Rb3Ac3ZrO8 in R-3m was studied in HSE06, where its calculated Eg^dir equals 4.02 eV, its calculated band-gap energy (incl. SOC) equals 3.73 eV and its calculated smallest direct gap including spin–orbit coupling (SOC) equals 3.73 eV.